Simulation summary

crystal & symmetry & system & functional & formation enthalpy [eV per atom] & experiment \\
\hline
ZrCo₃Ge₃ & C2/m & - & r2SCAN & -0.28 & - \\
Sc₃Ni₅Cu₇Cd₃ & P3m1 & - & r2SCAN+rVV10 & -0.28 & - \\
Sc₄B₃Bi & Cm & - & r2SCAN & -0.70 & - \\
Cu₂HfO₅ & P1 & - & r2SCAN & -1.67 & - \\
BiNbSb₂Te₆ & P1 & no spin & r2SCAN+rVV10 & -0.25 & - \\
Be₄VO₅ & P3m1 & - & r2SCAN+U & -2.73 & - \\
Ni5B3 & Pnma & - & r2SCAN & -0.27 & - \\
beta-tellurium dioxide & - & - & HSE06+D3 & -0.99 & formation enthalpy -323 kJ/mol (orthorhombic) \\
Na4CdO3 & P-1 & - & r2SCAN+rVV10 & -1.36 & - \\
MgFeHfVO₆ & R3 & - & r2SCAN+U & -2.79 & - \\
Ru₂WO₆ & Pmn2₁ & - & r2SCAN+U & -1.49 & - \\
SrSc2O2 & I4/mmm & - & r2SCAN & -2.46 & - \\
PtSnO & P1̄ & - & r2SCAN+rVV10 & -1.12 & - \\
CaNF & C2/m & - & r2SCAN & -2.42 & - \\
TiTa2AgZnSn2Ge & Pm & - & r2SCAN & -0.15 & - \\
Hf₃WN₆ & R3 & - & r2SCAN & -1.40 & - \\